We ran r2SCAN+rVV10 on the reaction O-AlEt2* + N2H4 → O-AlEt(NHNH2)* + C2H6 (co-reactant's ligand exchange; following O-H* + AlEt3 → O-AlEt2* + C2H6; the grafted Al is bonded to one O and one OH of the surface) on α-cristobalite SiO2(101) slab with 4.9 single Si–OH groups per square nanometer of surface (1.63 nm² surface cell) (remark: this method missed its lab check on barriers) and found that its activation energy from the adsorbed state is 0.74 eV, its energy of the transition state with respect to the infinitely separated reactants is -0.46 eV and its reverse barrier from the adsorbed products is 0.49 eV.
When the etch step (*Ge)GeBr3 + HF(g) + H2O(g) → *GeH + GeBr3F(g) + H2O(g) (HF breaking the last Ge-Ge back bond, with H2O as the proton's relay) on Ge(111):H (1 H per top Ge) (1.25 nm² supercell) is calculated with HSE06-D3(BJ)//r2SCAN+rVV10 (remark: r2SCAN+rVV10 missed its lab check on barriers; a lower path may exist), the activation energy from the adsorbed state is 2.87 eV, the E_TS (relative to separated reactants) is 2.09 eV and the reverse barrier from the adsorbed products is 1.80 eV.